| Formula | Case | Theory | Remark | Initial-state In 1s binding-energy shift (relative to its element's mean in the defect-free film) [eV] | Initial-state In 1s binding-energy shift (relative to the same atom without the defect) [eV] |
|---|---|---|---|---|---|
| low-density a-InGaZnO₄ (ρ = 5.24 g/cm³) | In atom (bonded to 6 O; to 5 O without the defect; 2.67 Å from the defect) at an O vacancy holding two H (charge +2; as one H on metal and a hydroxyl; the missing O was bonded to 1 In, 1 Ga and 1 Zn; nearest metals Ga at 1.6 Å, Zn at 2.0 Å, Zn at 3.0 Å, In at 3.0 Å and In at 3.6 Å) | r2SCAN | not checked against measurements; a learned potential made the glass; without the cell's charged background, about 0.2 eV higher per unit of positive charge; with the core hole its sign may differ | 0.68 | 0.41 |